Calculated properties

| crystal | space group | theory | VB1–VB2 splitting [eV] |
|---|---|---|---|
| Pb3SnBr6Cl2 | C2/m | r²SCAN+rVV10 | 0.75 |
| monoclinic Pb2Tl2O3 | C2/c | r2SCAN | 0.21 |